{"formula": "Mn3Fe3Ga2", "sg": "Pmmm", "xc": "r2SCAN", "density [g/cm³]": 7.50, "energy above competing phases [meV/atom]": 35, "cohesive energy [eV/atom]": 3.78, "states at Fermi level [per eV per atom]": 0.40}
{"formula": "Bi₃SbTe₂", "sg": "C2/c, monoclinic", "xc": "HSE06", "computed band gap [eV]": 0.00}
{"formula": "La3MgN", "sg": "Pm-3m", "case": "(211) surface", "xc": "r2SCAN", "surface energy [J/m²]": 0.89}
{"formula": "In₈Rh(PF₆)₇F₆", "sg": "P1, triclinic", "xc": "r2SCAN", "bulk modulus [GPa]": 12}
{"formula": "SrPd2In", "sg": "P63/mmc", "xc": "r2SCAN", "energy of formation [eV per atom]": -0.70}
{"formula": "In₂SbAs", "sg": "I4̄2d, tetragonal", "xc": "r2SCAN+rVV10", "bulk modulus [GPa]": 52}
{"formula": "Hf₁₄ZrTcO₃₂", "sg": "P1, triclinic", "xc": "r2SCAN", "volume [Å³ per atom]": 11.5}
{"formula": "hexagonal praseodymium hydroxide", "xc": "r2SCAN", "density [g/cm³]": 4.64, "energy above competing phases [meV/atom]": -59, "experimental value": "density 4.69 g/cm³"}
{"formula": "Ca₂Sn₂As₃P", "sg": "C2, monoclinic", "case": "(210) surface plane", "xc": "r2SCAN+rVV10", "remark": "perhaps lowered by a distortion", "surface energy [J/m²]": 0.64}
{"formula": "Ta₃SiC", "sg": "Cmcm, orthorhombic", "case": "(130) surface plane", "xc": "RPBE", "adsorption energy of H by RPBE [eV]": -0.72}
{"formula": "LuTa₃O₉", "sg": "P2₁/m, monoclinic", "xc": "the study of doping limits (r2SCAN, against HSE06's band edges)", "p-type doping limit above the valence-band top [eV]": 1.36, "n-type doping limit below the conduction-band bottom [eV]": -0.24}
{"formula": "Ba2YFeO5", "sg": "P21/c", "xc": "r2SCAN+U", "largest atomic moment [μB]": 3.72, "magnetisation [T]": 0.00, "lead of parallel spins over the best other order [meV per magnetic atom]": -3}
{"formula": "η2-CuAl", "sg": "C2/m, monoclinic", "case": "(010) surface plane", "xc": "r2SCAN+rVV10", "surface energy [J/m²]": 1.60}
{"formula": "Ga₂Si₂O₇", "sg": "P2₁/c, monoclinic", "xc": "r2SCAN", "density [g/cm³]": 4.24, "energy above competing phases [meV/atom]": 32, "cohesive energy [eV/atom]": 5.74}
{"formula": "Ca₃Os₄Si₄", "sg": "I4̄3m, cubic", "xc": "r2SCAN", "energy of formation [eV per atom]": -0.54}
{"formula": "HgZn2Te3", "sg": "Cc", "case": "interstitial F", "xc": "the study of a defect in DD-RSH-CAM (with r2SCAN+rVV10's lattice and size correction)", "defect's donor level by DD-RSH-CAM, below the conduction-band bottom [eV]": 1.61, "defect's acceptor level by DD-RSH-CAM, above the valence-band top [eV]": 0.20, "defect's deepest level by DD-RSH-CAM, from the nearer band edge [eV]": 0.20}